Simulation summary

formula	symmetry	system	functional	remark	polycrystalline longitudinal elastic wave velocity vl [km/s]	transverse wave speed cT in a polycrystalline solid [km/s]	Debye temperature from elastic wave velocities [K]
Fe7Ni	Fm-3m	-	SevenNet-l3i5 (machine-learned potential)	not the ground state	5.052	2.184	324.4
LuFeNS	P4/mmm	-	PBEsol	not the ground state	5.303	3.035	417.4
LiAu2Al	Fm-3m	lattice fixed to that of ZrAu2Al	PET-OMAD-S (machine-learned potential)	-	2.568	1.303	166.9
B2 ScAu	-	-	PET-OMAD-S (machine-learned potential)	-	3.883	1.919	240.9